First-principles data

PBEsol predicts that BaBi4CaCd2 in #74 (remark: doubtful) has a N(E) within ~0.4 eV of EF of 0.347 states/eV per atom.

PET-OMAD-S+D3(BJ) (machine-learned potential) predicts that In3GaAl3Sb7 in R3m has a formation enthalpy of 0.0 eV atom⁻¹.

HSE06 gives Al2MoO8Sb in #65 (remark: not the ground state) a net magnetization of 0.1 μB per atom.

r2SCAN+SOC predicts that Ru2CoAgAl6 in Amm2 (at 15 GPa) has a N(E) within ~0.2 eV of EF of 0.335 states/eV per atom.

rVV10 gives GeSe2 in #122 (remark: doubtful: it relaxed to a cell whose proportions differ from the given one's by over 8%) a hole effective mass mh* harmonically averaged over directions of 0.327 m0.

PBEsol+DMFT gives L10 FeNi (+1.12% shear strain between [100] and [001]) a calculated electronic band gap of 0.0 eV.

PBEsol gives Al4SiC4 in P63mc (-1% biaxial strain in the (0001) plane) a hole effective mass mh* harmonically averaged over directions of 1.022 m0, a ΔE vs. the undeformed cell of 3.831 meV/atom and an average in-plane stress (σxx + σyy)/2 (tensile > 0) of -4.921 GPa.

HSE06 predicts that AgGaS2 in P3m1 (+3% uniaxial strain along [11-20]) has a lattice constant a of 3.569 Å, a lattice parameter c of 6.830 Å, a density of 5.220 g/cm³, an average distance from each atom to its closest neighbor of 2.398 Å, a minimum first-shell distance around Ag of 2.443 Å and a longest Ag bond length in the first coordination shell of 2.881 Å. Measurements on unstrained AgGaS2 (chalcopyrite, I-42d) find a density of 4.72 g/cm³ (X-ray).

r2SCAN+D4 gives C28H24N2O4S4 in #2 (at 1 GPa) a calculated electronic band gap of 1.1 eV.

HSE06 gives Ba2CuO6W in #139 (-1% biaxial strain in the (001) plane) a maximum atom-resolved spin moment of 0.766 μB.

SG4 gives BaSrRhGe in R3m (-3% biaxial strain in the (0001) plane) a N(E) within ~0.2 eV of EF of 1.032 states/eV per atom, a ΔE vs. the undeformed cell of 18.55 meV/atom and an average in-plane stress (σxx + σyy)/2 (tensile > 0) of -3.058 GPa.

r2SCAN-L gives Cu2GaMn in #216 a calculated electronic band gap of 0.0 eV.

PBEsol predicts that NbRb3Te4 in #217 (remark: doubtful) has an average high-frequency dielectric constant of 5.658 and a static refractive index n(0) averaged over directions of 2.379.

MACE-MPA-0 (machine-learned potential) predicts that HfZrLiCuSn4 in Pmm2 has a GH of 46.44 GPa, an isotropic Young's modulus in the Voigt–Reuss–Hill (VRH) scheme of 119.3 GPa, a Hill-averaged Poisson ratio of 0.284, a longitudinal sound velocity vl (polycrystalline) of 4.303 km s⁻¹, a transverse sound velocity vt of the polycrystalline aggregate of 2.363 km s⁻¹ and a θD^el of 287.3 K.

PET-OMat-S (machine-learned potential) gives AsCoPt in #216 a GH of 26.48 GPa, an isotropic Young's modulus in the Voigt–Reuss–Hill (VRH) scheme of 75.45 GPa, a stiffness matrix element C11 of 190.7 GPa, a stiffness matrix element C12 of 155.0 GPa, a stiffness matrix element C44 of 34.52 GPa and a Hill-averaged Poisson ratio of 0.425.

HSE06 gives Cr2MoN4V in #187 a volume per atom of 9 A^3/atom.